DFT results

We ran rev-vdW-DF2 on the reaction Si3H8* → SiH3SiHSiH3* + H* on Co/Si-terminated CoSi(100) precovered with 3.4 CO per nm² (1.17 nm² cell) (remark: this method missed its lab check on clean surfaces' barriers; an adsorbate has partly split; the barrier may be too low, as DFT didn't follow the whole path) and found that its E_a,rev (from separately adsorbed products) is 1.17 eV.
When cleavage of CO₂* into CO* and O* on Ir(211) with 7.3 CO per nm² preadsorbed (simulation cell of 1.09 nm² in the surface plane) is calculated with r2SCAN+rVV10//rev-vdW-DF2 (remark: the same calculation in rev-vdW-DF2 missed its lab check on clean surfaces' barriers; the layer rearranges into a higher form than its reference, and a lower one may exist; the layer has a lower arrangement that the search missed; the barrier may be too high, as the path starts above the reactants' lowest state; counts from the reactant's rearranged layer), the E_a,rev (from separately adsorbed products) is 1.55 eV.
When Si₂H₆* → SiH₃SiH₂* + H* on Ni/Si-terminated NiSi(111) with 2.6 preadsorbed PF₃ per nm² (simulation cell of 1.16 nm² in the surface plane) is calculated with RPBE//rev-vdW-DF2 (remark: the layer rearranges into a higher form than its reference, and a lower one may exist), the E_a,rev (from separately adsorbed products) is 1.78 eV.
When the reaction HI* → H* + I* on Ru(0001) precovered with 3.1 Me-amd per nm² (1.59 nm² cell, Me-amd: N,N'-dimethylacetamidinate) is calculated with RPBE//rev-vdW-DF2 (remark: the saddle is mainly another motion than the bond's breaking), the E_a,rev (from separately adsorbed products) is 2.90 eV.
We ran r2SCAN+rVV10//rev-vdW-DF2 on the reaction HCHO* → HCO* + H* on Mo(110) precovered with 10.7 O per nm² (1.12 nm² cell) (remark: the same calculation in rev-vdW-DF2 missed its lab check on clean surfaces' barriers; the layer rearranges into a lower form than its reference; the layer has a lower arrangement that the search missed) and found that its E_a,rev (from separately adsorbed products) is 1.10 eV.
When the reaction SiH2Cl2* → SiH2Cl* + Cl* on Si-terminated Mo3Si(110) precovered with 8.9 Cl per nm² (1.35 nm² cell) is calculated with r2SCAN+rVV10//rev-vdW-DF2 (remark: the same calculation in rev-vdW-DF2 missed its lab check on clean surfaces' barriers; the layer rearranges into a higher form than its reference, and a lower one may exist; DFT didn't follow the whole path), the E_a,rev (from separately adsorbed products) is 1.16 eV and the E_TS relative to the gas-phase reactant is 2.84 eV.
When the reaction CH2CHCH2* → CH2CHCH* + H* on Ni-terminated δ-Ni2Si(100) (axes b < a < c) precovered with 11.5 Si per nm² (1.05 nm² cell) is calculated with RPBE//rev-vdW-DF2 (remark: the surface itself rearranges; the layer rearranges into a higher form than its reference, and a lower one may exist; the barrier may be too high, as the path starts above the reactants' lowest state), the E_a,rev (from separately adsorbed products) is 1.15 eV.
When the elementary step Si₂H₆* → SiH₃SiH₂* + H* on the Si termination of tetragonal WSi₂(112) at 8.0 nm⁻² Cl precoverage (simulation cell of 1.24 nm² in the surface plane) is calculated with rev-vdW-DF2 (remark: this method missed its lab check on clean surfaces' barriers; the surface itself rearranges; the layer rearranges into a lower form than its reference; the layer rearranges into a higher form than its reference, and a lower one may exist; the layer has a lower arrangement that the search missed; the saddle has no imaginary mode on a rigid slab; may include a further rebuilding of the surface), the E_a,rev (from separately adsorbed products) is 0.06 eV.
When Si₃H₈(ads) → SiH₃SiHSiH₃(ads) + H(ads) on Si-terminated TaSi₂(101̄2), CH₃-precovered at 7.9 nm⁻² (simulation cell of 1.53 nm² in the surface plane) is calculated with RPBE//rev-vdW-DF2 (remark: the surface itself rearranges; the layer rearranges into a higher form than its reference, and a lower one may exist; an adsorbed state may be short-lived; the layer has a lower arrangement that the search missed; the saddle has no imaginary mode on a rigid slab; counts from the reactant's rearranged layer; the top may be too high, as its layer is in a higher form than the reactant's; the saddle is mainly another motion than the bond's breaking; further bonds break past the saddle), the E_a,rev (from separately adsorbed products) is 2.10 eV.
We ran RPBE//rev-vdW-DF2 on the reaction SiHCl3* → SiHCl2* + Cl* on Si-terminated NiSi2(111) precovered with 1.7 PF3 per nm² (1.15 nm² cell) (remark: an adsorbed state may be short-lived; DFT didn't follow the whole path) and found that its E_a,rev (from separately adsorbed products) is 1.72 eV.
When the elementary step SiH₂I₂* → SiHI₂* + H* on the Pt-precovered (17.7 per nm²) Si-terminated PtSi(011) surface, axes b < a < c (simulation cell of 1.58 nm² in the surface plane) is calculated with r2SCAN+rVV10//rev-vdW-DF2 (remark: the same calculation in rev-vdW-DF2 missed its lab check on clean surfaces' barriers; a pose with a barely broken bond is lower; an adsorbed state may be short-lived; the saddle is mainly another motion than the bond's breaking), the E_a,rev (from separately adsorbed products) is 1.32 eV.
When SiH₂I₂(ads) → SiHI₂(ads) + H(ads) on Si-terminated NbSi₂(101̄2), N(CH₃)₂-precovered at 3.9 nm⁻² (simulation cell of 1.53 nm² in the surface plane) is calculated with RPBE//rev-vdW-DF2 (remark: the surface itself rearranges; a bond is so stretched that an adsorbate may be little more than its pieces; the layer rearranges into a higher form than its reference, and a lower one may exist; an adsorbed state may be short-lived; only an estimate, as no saddle converged), the E_a,rev (from separately adsorbed products) is 1.32 eV.
When the reaction cyclo[C(CHCH2)CHCHCHCH]* → cyclo[C(CCH2)CHCHCHCH]* + H* on Ru/Si-terminated CsCl-type RuSi(110) precovered with 14.4 Si per nm² (simulation cell of 0.97 nm² in the surface plane) is calculated with r2SCAN+rVV10//rev-vdW-DF2 (remark: the same calculation in rev-vdW-DF2 missed its lab check on clean surfaces' barriers; the surface itself rearranges; the barrier may be too high, as the path starts above the reactants' lowest state; the layer rearranges into a higher form than its reference, and a lower one may exist), the E_a,rev (from separately adsorbed products) is 1.41 eV.
When the elementary step SiH₂I₂* → SiHI₂* + H* on the Cl-precovered (8.9 per nm²) Si-terminated IrSi(011) surface, axes b < a < c (simulation cell of 1.57 nm² in the surface plane) is calculated with RPBE//rev-vdW-DF2 (remark: only an estimate, as no saddle converged), the E_a,rev (from separately adsorbed products) is 1.94 eV and the E_TS relative to the gas-phase reactant is 2.59 eV.
We ran r2SCAN+rVV10//rev-vdW-DF2 on the reaction CN* → C* + N* on Al/Co-terminated CoAl(110) precovered with 4.4 N per nm² (simulation cell of 0.91 nm² in the surface plane) (remark: the same calculation in rev-vdW-DF2 missed its lab check on clean surfaces' barriers; the program warned about an electronic state; the layer rearranges into a higher form than its reference, and a lower one may exist; the surface itself rearranges; the energy of spin polarization is rev-vdW-DF2's; the slab's lower magnetic state isn't used) and found that its E_a,rev (from separately adsorbed products) is 1.44 eV.
When the reaction SiHCl3* → SiHCl2* + Cl* on Si-terminated tetragonal MoSi2(112) precovered with 3.6 (Cp) per nm² (1.65 nm² cell) is calculated with r2SCAN+rVV10//rev-vdW-DF2 (remark: the same calculation in rev-vdW-DF2 missed its lab check on clean surfaces' barriers; the layer rearranges into a higher form than its reference, and a lower one may exist; the barrier may be too high, as the path starts above the reactants' lowest state; the search may have missed a lower arrangement of the layer; DFT didn't follow the whole path), the E_a,rev (from separately adsorbed products) is 1.80 eV.
We ran optB88-vdW//rev-vdW-DF2 on AlH(CH₃)₂* → AlH(CH₃)* + CH₃* on the (110) face of IrAl, Al/Ir-terminated, with 7.8 CH₃ nm⁻² preadsorbed (simulation cell of 1.02 nm² in the surface plane) (remark: the same calculation in rev-vdW-DF2 missed its lab check on clean surfaces' barriers; the surface itself rearranges; the layer rearranges into a higher form than its reference, and a lower one may exist; the saddle has no imaginary mode on a rigid slab) and found that its E_a,rev (from separately adsorbed products) is 1.06 eV.